Calculated properties

[PBEsol on rescaled r²SCAN geometries] Ta (Im-3m), free-standing 1.17 nm thick (110) film, 5 atomic layers: density of states at the Fermi level = 1.31 states/(eV atom)
[DFT-HSE06] AlSb (F-43m, No. 216), substitutional tantalum on the aluminum site (remark: spin-orbit coupling matters here, and is left out; less sure for a partly filled d or f shell; a charge may not be stable): transition level above valence band (0/-1) = 1.62 eV, transition level below conduction band (0/-1) = 0.13 eV, transition level above valence band (-1/-2) = 1.70 eV, transition level below conduction band (-1/-2) = 0.06 eV